Computed values

BeZn4S5 in I-4m2, on the lattice of BeZn4Se5 by DFT-PBE => calculated band gap 1.72 eV
ordered ZnS0.5Te0.5 in R3m, rhombohedral, under biaxial strain of -0.8% in the (0001) plane by HSE06@PBE => calculated band gap 1.12 eV [measured: unstrained ZnS0.5Te0.5 (alloy): band gap 2.36 eV]
barium dihydride (BaH2) in Fm-3m, cubic by HSE06@PBE => calculated band gap 2.16 eV
ordered Mg0.4Zn0.6O in Imm2, orthorhombic, under biaxial strain of +1% in the (001) plane by r2SCAN+D3(BJ) => calculated band gap 1.96 eV [measured: Mg0.4Zn0.6O (alloy, wurtzite, P63mc): optical gap 4.35 eV (film, 298 K, direct-gap plot, excitonic edge, barrier layer, optical transmittance)]
Al1 Ga1 In2 O6 in R3, rhombohedral, P = 9 GPa by HSE06@PBE => calculated band gap 4.06 eV
YScBN3 in P3m1 by DFT-PBE (remark: doubtful: so small a gap may close between the k-points) => calculated band gap 0.04 eV
magnesium metasilicate (MgSiO3) in C2/m, monoclinic by PBE0 => calculated band gap 7.05 eV [measured: MgSiO3 (enstatite, Pbca): band gap 8.8 eV (300 K, normal-incidence specular reflectance)]
ordered Ba0.5Sr0.5O in R-3m, rhombohedral, under biaxial strain of -3.6% in the (11-20) plane by TPSS => calculated band gap 2.35 eV
Hf1 O8 Si1 Zr2 in R-3m, rhombohedral, with the lattice vectors of HfZr2TiO8 by DFT-PBEsol => calculated band gap 2.32 eV
SnPbO2 in P4mm, -1.5% biaxial strain in the (001) plane by r2SCAN+rVV10 => calculated band gap 0.55 eV
GeBiSb3S7 in P3m1 by HSE06@PBE => calculated band gap 0.80 eV
Pt2Pd2GeSi3 in Pm, -2.4% biaxial strain in the (001) plane, other dimensions held by vdW-DF-cx => calculated band gap 0.00 eV